{"formula": "Ir₂AlSi₃", "sg": "Pn3̄m", "xc": "r2SCAN", "cell volume per atom [Å3/atom]": 15.5}